Computed values

When Hf substituting for Ti in ZrTi2TaGe2 (P4mm) (1 in 8) is calculated with r2SCAN, the lattice constant a is 3.739 Å, the lattice constant c is 7.417 Å, the mean distance from the doped site to its 8 nearest neighbours is 2.715 Å and the change in volume per atom is 1.306 %.
When the point defect Si_Ga (11-fold site) in Ga3 Rh1 Ti2 (P63/mmc) (1 in 18) is calculated with r2SCAN, the lattice constant a is 4.302 Å, the lattice constant c is 11.35 Å, the mean distance from the doped site to its 11 nearest neighbours is 2.740 Å and the change in volume per atom is -0.436 %.